Computed values

| formula | symmetry | system | theory | remark | result | experiment |
|---|---|---|---|---|---|---|
| ThAu$_{2}$Ge$_{2}$ | P4/nmm | in the unit cell of ThPt$_{2}$Ge$_{2}$ | DFT-r2SCAN | - | mean distance to the closest neighbouring atom 2.634 angstrom; average distance from the Au site to its first coordination shell 2.522 angstrom | - |
| SnGe$_{7}$Si$_{2}$ | R3m | -1% biaxial strain parallel to (0001) | DFT-PBE | - | (0001) out-of-plane strain 0.455 % | - |
| CrMnSeTe | P3m1 | - | DFT-PBEsol | doubtful: the run may have ended in a false, metastable or unconverged electronic or spin state | mass density 7.986 g cm⁻³; mean distance to the closest neighbouring atom 2.359 angstrom; lattice parameter along the a axis 3.931 angstrom; c-axis length 4.872 angstrom; mean distance between the manganese site and the 8 closest atoms 2.537 angstrom | - |
| PbHgS$_{2}$ | P3m1 | in the unit cell of PbCdS$_{2}$ | HSE06@PBE | - | calculated band gap E$_{g}$ 1.39 eV | - |
| RuCo3GeSi3 | R3 | - | DFT-PBE | - | calculated band gap E$_{g}$ 0.00 eV | - |
| Bi$_{3}$Sb | Cm | - | PET-OMat-S (machine-learned potential) | - | E$_{form}$ 0.00 eV per atom | - |
| CuO | P42/mmc | at 8 GPa | revTPSS | - | N(E) within ~0.2 eV of E$_{F}$ 0.557 states/eV per atom; mean magnitude of the group velocity on the Fermi surface 2.992 10⁵ m/s | - |
| HfNbSn$_{2}$S$_{8}$ | Cm | - | PBE+D3(BJ) | - | E$_{form}$ -0.90 eV per atom | - |
| rock-salt lanthanum phosphide | Fm-3m | - | DFT-PBEsol | - | VRH shear modulus G 46.50 GPa; aggregate Young's modulus Y (VRH) 116.4 GPa; elastic constant C$_{11}$ 181.1 GPa; elastic constant C$_{12}$ 26.44 GPa; elastic constant C$_{44}$ 32.66 GPa | - |
| ScPdSn | F-43m | - | DFT-r2SCAN | - | minimum optical phonon frequency ω$_{min}$ at the Γ point (imaginary modes negative) 149.2 1/cm | - |
| C | Fd-3m | - | DFT-PBE | without LO-TO splitting | highest phonon wavenumber at q = 0 (without LO–TO splitting) 1291 1/cm | highest zone-centre phonon 1332 cm⁻¹ (diamond, single crystal, T2g, Raman) |
| θ-alumina | C2/m | - | DFT-PBE | - | average distance from the Al site to its first coordination shell 1.880 angstrom | - |